Calculated properties

Task: estimate the PBE result for Sn₂Pt₂S₇Se [Cm] (-3% [010] uniaxial strain).
Answer: me* 0.44 m0

Task: estimate the PBE result for PdCoB2 [I-4m2].
Answer: formation energy -0.15 eV per atom